Computed values

With DFT (PBEsol), we obtain for the band of the antisymmetric deformation of CH3 bonded to N (4 modes per cell) at the reacting site after the step SiMe3(NMe2) → SiMe3* + NMe2* on adsorbate-free Si(100) with tilted dimers in a p(2×2) arrangement (1.2 nm² cell) (remark: the product may have lower forms) an intensity-weighted centroid of the harmonic frequencies of 1404 cm⁻¹.